| Crystal | Space group | Functional | Energy of mixing from TiCl4 and TiBr4 in the C2/c structure [meV/atom] |
|---|---|---|---|
| TiBrCl3 | #1 | r2SCAN+D3(BJ) | 3.002 |